Q: What does DFT (r2SCAN) give for a neutral Co-on-Ge antisite in Co8Ge3Si5 (R3) (64-atom cell)?
A: The largest displacement of a host atom is 0.165 angstrom.

Task: estimate the DFT (r2SCAN) result for a neutral Cu interstitial in K2Cd3SnP4 (P1) (30-atom cell).
Answer: largest displacement of a host atom 0.365 angstrom

Q: What does DFT (r2SCAN) give for Inᵢ× in trigonal SnNiAuIn (P3m1, no. 156) (supercell of 36 atoms)?
A: The largest displacement of a host atom is 2.561 angstrom.

Task: estimate the DFT (r2SCAN) result for a neutral Sc vacancy in YSc2Cu (Cmcm) (32-atom cell).
Answer: largest displacement of a host atom 0.598 angstrom